Q: What does HSE06 give for Au2Ag2GaSn7 in P1 (far configuration)?
A: The D(E) averaged from about 0.4 eV below to about 0.4 eV above EF is 0.365 states/eV per atom.

Task: estimate the HSE06+D3 result for a free-standing 2D crystal of SnPtO4 in C2/m (number of layers: 1).
Answer: ionisation energy 8.6 eV

Task: estimate the PET-OMat-S+D3(BJ) (machine-learned potential) result for TiGeTe6 in C2/m.
Answer: arithmetic mean of the Voigt and Reuss shear moduli 15.41 GPa, VRH-averaged elastic modulus E 38.98 GPa and ν_VRH 0.265

Task: estimate the LDA result for a neutral Te vacancy defect (next to 1 Cd and 3 Mg) in Mg2Cd3Se3Te2 in Cm (vs. pure elements, 30 atoms/cell) (remark: doubtful: it includes the strain energy of another functional's geometry).
Answer: defect formation enthalpy ΔHf 3.3 eV

Task: estimate the LDA result for the (11-20) face of HgGaSbTe in R3m (film 8.9 angstroms in thickness) (remark: doubtful: it includes the strain energy of another functional's geometry).
Answer: surface formation energy 0.4 J/m^2

Task: estimate the rVV10 result for Lu substituting for Nb (site 2 of 2) in NbSe2 in P63/mmc (1 of 12 replaced).
Answer: substitutional energy -0.5 eV

Task: estimate the optPBE-vdW result for a (100) surface slab of BaNi2Si (roughly 10 Å in thickness, outermost Ba sites occupied by Ca).
Answer: D(E) averaged from about 0.2 eV below to about 0.2 eV above EF 0.537 states/eV per atom

Task: estimate the PBEsol result for ZnCdSn6Te8 in I4/mmm.
Answer: D(E) averaged from about 0.4 eV below to about 0.4 eV above EF 0.222 states/eV per atom

Q: What does HSE06 give for rock-salt CaO in Fm-3m?
A: The a is 4.798 Å, the ρ is 3.372 g cm⁻³, the mean distance to the closest neighbouring atom is 2.399 Å and the average distance between Ca and its 6 nearest neighbours is 2.399 Å.
As measured, it has a = 4.811 Å (fcc, 298 K) and a density of 3.4 g/cm³ (cubic, 293 K).

Task: estimate the PBEsol result for the (110) face of Zr4Cu3 in I4/mmm (film 11.4 angstroms in thickness).
Answer: work function Φ 4.0 eV

Task: estimate the rev-vdW-DF2 result for the (100) face of ordered Cd0.5Zn0.5Se in Pmn21 (film 4.1 angstroms in thickness).
Answer: ionisation energy 6.1 eV

Task: estimate the HSE06 result for the (110) face of MoIr in P4/mmm (film 3.9 angstroms in thickness) (remark: doubtful: it includes the strain energy of another functional's geometry).
Answer: surface formation energy 3.3 J/m^2

Q: What does HSE06+D3(BJ) give for a free-standing 2D crystal of VSnS4 in P2/c (2L)?
A: The electron affinity (EA) is 5.9 eV.

Q: What does HSEsol give for the (110) face of Mo8Cr in I4/mmm (film 13.1 angstroms in thickness)?
A: The theoretical Eg is 0.0 eV.

Task: estimate the r2SCANh result for InAl3Sb3As in P1.
Answer: theoretical Eg 1.5 eV

Q: What does WC give for RuBiPb in Fdd2?
A: The V/N is 24 Å3/atom.